| compound | symmetry | system | method | remark | result |
|---|---|---|---|---|---|
| TiNb5Al2C4 | P3m1, no. 156 | Sn-on-Nb substitution (Sn(Nb)) (site 2 of 5), 1 in 20 | AM05 | - | density of electronic states g(E) within roughly 0.4 eV on either side of the Fermi level 0.348 states/eV per atom |
| Y6In2N | Fm-3m, no. 225 | (111) slab, 16.6 Å film | r2SCAN | - | density of electronic states g(E) within roughly 0.2 eV on either side of the Fermi level 0.928 states/eV per atom |
| orthorhombic CuGeO3 | Pmma | Pt substituting for Ge, 1 in 8 | PBEsol | not the ground state; doubtful: it includes the strain energy of another functional's geometry | substitution energy E_sub 3.93 eV |
| Sc3Hf2ZrN6 | C2/m, no. 12 | neutral N vacancy (V(N)) (site 2 of 2), 36-atom cell | SOGGA11 | - | density of electronic states g(E) within roughly 0.4 eV on either side of the Fermi level 0.234 states/eV per atom |
| BaRuTeO6 | P312, no. 149 | - | mBEEF | - | magnetic moment per atom 0.22 μB per atom |
| Rh2Ga2Ge | P-3m1 | - | PBEsol+DMFT | - | highest long-lived on-site d-electron moment in the paramagnetic (PM) phase 0.039 Bohr magnetons; max. instantaneous d moment 1.167 Bohr magnetons |
| TaSnS3Se | P3m1, no. 156 | P-on-S substitution (P(S)) (site 2 of 3), 1 in 12 | HSE06+D3(BJ) | - | density of electronic states g(E) within roughly 0.4 eV on either side of the Fermi level 0.283 states/eV per atom |
| K2IrO4 | C2/m | neutral Ir vacancy, 28-atom cell | OFR2 | doubtful: differences from other cells or methods may come from unequal k-meshes, smearings or other settings | max. atomic spin moment ms 0.773 Bohr magnetons |
| Al6P5Sb | C2, no. 5 | (100) slab, 17.7 Å film | PBEsol+D3(BJ) | doubtful: it includes the strain energy of another functional's geometry | γ_surf 1.22 J/m2 |
| Zr5Si3 | P-31m, no. 162 | Al-on-Si substitution (Al(Si)), 1 in 18 | MS-B86bl | - | density of electronic states g(E) within roughly 0.4 eV on either side of the Fermi level 0.504 states/eV per atom |
| KBiSSe | R3m, no. 160 | neutral Se self-interstitial (Se(i)), 28-atom cell | HSE12 | - | computed widest band gap in the vicinity of the Fermi level 1.801 eV; computed electronic gap between occupied and empty levels 1.801 eV |
| Sr5Mg4Zn | P4/mmm, no. 123 | (101) slab, 15.9 Å film | PBEsol | - | γ_surf 0.62 J/m2 |
| Ba6O5F | C2/m, no. 12 | - | SevenNet-0 (machine-learned potential) | without LO-TO splitting | highest optical phonon frequency at Γ 291 cm⁻¹ |
| Mg2Zn5O7 | Immm, no. 71 | - | r2SCANh | - | computed widest band gap in the vicinity of the Fermi level 3.181 eV; computed electronic gap between occupied and empty levels 3.181 eV |
| Ag2In2TeSe3 | C2 | - | r2SCAN | - | bulk modulus K 48 GPa |
| PtAg2Cu4 | R3m | (11-20) surface, 5.4 Å film | N12 | doubtful: it includes the strain energy of another functional's geometry | γ_surf 1.45 J/m2 |
| Ta2MoMn | P4/mmm, no. 123 | - | MACE-MPA-0 (machine-learned potential) | - | formation energy -0.21 eV atom⁻¹ |
| Y2Au2SiGe | Cm | - | HSE06 | doubtful: the average over energy may be far from the value at the Fermi level itself, and can even change the other way | density of electronic states g(E) within roughly 0.4 eV on either side of the Fermi level 0.365 states/eV per atom |
| TaWSe4 | Pmma, no. 51 | 2D slab, 2 layers | optB86b-vdW | - | density of electronic states g(E) within roughly 0.2 eV on either side of the Fermi level 0.534 states/eV per atom |
| BaAu6Ge | R-3m, no. 166 | (11-20) slab, 10.2 Å film | r2SCAN | - | work function Φ 4.56 eV |
| Zr4V8W4CN7 | Fmm2, no. 42 | - | r2SCAN | - | computed electronic band gap 0.00 eV |
| UHg2 | P6/mmm, no. 191 | (11-20) slab, 10.1 Å film | PBEsol | - | work function Φ 4.07 eV |
| WMo3Se8 | Imm2, no. 44 | neutral W antisite on the Mo site (W(Mo)) (site 2 of 2), 24-atom cell | CAM-B3LYP | - | computed widest band gap in the vicinity of the Fermi level 3.542 eV; computed electronic gap between occupied and empty levels 3.542 eV |
| BaCo2Ga5 | Immm | (100) surface, 4.0 Å film | r2SCAN+rVV10 | - | work function Φ 2.97 eV |
| Mg6RhAg | I4/mmm, no. 139 | (100) slab, 9.1 Å film | PBEsol | - | density of electronic states g(E) within roughly 0.2 eV on either side of the Fermi level 0.445 states/eV per atom |
| Ca2Pt2Sn | C2/m | In substituting for Sn, 1 in 6 | rMS-RPBEl | doubtful: it includes the strain energy of another functional's geometry | substitution energy E_sub 0.40 eV |
| YPdSn | P31m | - | r2SCAN | - | density of electronic states g(E) within roughly 0.4 eV on either side of the Fermi level 0.378 states/eV per atom |
| MoCuAl4 | I4/mmm, no. 139 | Cd-on-Al substitution (Cd(Al)), 1 in 16 | HSE06 | - | density of electronic states g(E) within roughly 0.4 eV on either side of the Fermi level 0.135 states/eV per atom |
| KNaAl2Si2 | P4mm | Ga substituting for Al, 1 in 16 | r2SCANh | - | computed widest band gap in the vicinity of the Fermi level 0.415 eV; computed electronic gap between occupied and empty levels 0.415 eV |
| SnSi7C8 | C2, no. 5 | - | r2SCAN | - | unit-cell edge length a 9.912 Å; b 4.443 Å; cell length c 8.879 Å |
| CrPt2Ni | P4/mmm, no. 123 | - | PBEsol+DMFT | - | highest long-lived on-site d-electron moment in the paramagnetic (PM) phase 3.319 Bohr magnetons; max. instantaneous d moment 3.611 Bohr magnetons |
| beta-vanadia | - | Br-on-O substitution (Br(O)) (site 5 of 5), 1 in 20 | rVV10 | doubtful: the moment doesn't fit the electron count, so bands are partly filled on this k-mesh | total spin moment per cell 0.778 Bohr magnetons; max. atomic spin moment ms 0.175 Bohr magnetons |